Calculated properties

Crystal; Space group; Functional; Result
Ba2Pt2Pd2As3; I-4m2; PBEsol; formation energy per atom -0.81 eV/atom
Mg2HfZrN4; P2/m; HISS+SOC; volume per atom 11.2 Å^3/atom